* ZnP4 [P41212], self-trapped electron: r2SCAN (remark: no self-trapped carrier was found) trapping energy 0.00 eV
* wittichenite (BiCu3S3), small hole polaron: r2SCAN (remark: no self-trapped carrier was found) trapping energy 0.00 eV
* ZnAlPSe [No. 160], small hole polaron: r2SCAN (remark: no self-trapped carrier was found) trapping energy 0.00 eV
* In(NO3)3 [No. 9], small electron polaron: r2SCAN trapping energy 1.62 eV, level below conduction band 3.69 eV, distortion energy 2.07 eV, hopping barrier 0.76 eV
* orthorhombic perovskite LaGaO3, small hole polaron: r2SCAN trapping energy 0.43 eV, level above valence band 1.19 eV, distortion energy 0.76 eV
* C22H14 [No. 4], small hole polaron: r2SCAN+rVV10 (remark: no self-trapped carrier was found) trapping energy 0.00 eV
* Ti2Ni2GaSb [No. 122], small electron polaron: r2SCAN (remark: no self-trapped carrier was found) trapping energy 0.00 eV
* Lu2SiO5 [No. 14], small hole polaron: r2SCAN trapping energy 0.69 eV, level above valence band 2.18 eV, distortion energy 1.49 eV
* Pb2Ti3O8 [No. 12], small hole polaron: r2SCAN+rVV10 (remark: no self-trapped carrier was found) trapping energy 0.00 eV
* SrCa2Te3 [No. 71], small hole polaron: r2SCAN+rVV10 (remark: no self-trapped carrier was found) trapping energy 0.00 eV
* Sr3Al2P4 [No. 15], small electron polaron: r2SCAN (remark: no self-trapped carrier was found) trapping energy 0.00 eV
* orthorhombic SiP2 [No. 55], small hole polaron: r2SCAN+rVV10 (remark: no self-trapped carrier was found) trapping energy 0.00 eV
* Ba2CaBi2 [No. 36], small electron polaron: r2SCAN+rVV10 (remark: no self-trapped carrier was found) trapping energy 0.00 eV
* Ag2CdO4 [No. 88], small hole polaron: r2SCAN (remark: no self-trapped carrier was found) trapping energy 0.00 eV
* Mg2ZnSe2S [Cmc21], self-trapped hole: r2SCAN trapping energy 0.06 eV, level above valence band 1.27 eV, distortion energy 1.21 eV
* C8H12Br2O4 [P21/c], self-trapped electron: r2SCAN+rVV10 trapping energy 1.36 eV, level below conduction band 2.77 eV, distortion energy 1.41 eV, hopping barrier 0.63 eV
* HgCd3Cl8 [No. 166], small electron polaron: r2SCAN+rVV10 trapping energy 0.49 eV, level below conduction band 1.62 eV, distortion energy 1.13 eV
* kesterite Cu2MgSnSe4, small electron polaron: r2SCAN (remark: no self-trapped carrier was found) trapping energy 0.00 eV
* Sr2Al6O11 [No. 58], small hole polaron: r2SCAN trapping energy 1.22 eV, level above valence band 2.74 eV, distortion energy 1.52 eV
* delafossite CuAlO2 [No. 166], small electron polaron: r2SCAN (remark: no self-trapped carrier was found) trapping energy 0.00 eV
* ScAlO3 perovskite [No. 62], small hole polaron: r2SCAN trapping energy 0.43 eV, level above valence band 1.77 eV, distortion energy 1.34 eV
* Ag2Cd3P10 [No. 160], small electron polaron: r2SCAN (remark: no self-trapped carrier was found) trapping energy 0.00 eV
* beta-AgAlO2, small hole polaron: r2SCAN trapping energy 0.63 eV, level above valence band 1.81 eV, distortion energy 1.18 eV, hopping barrier 0.30 eV
* Mg2ZnO3 [No. 164], small electron polaron: r2SCAN (remark: no self-trapped carrier was found) trapping energy 0.00 eV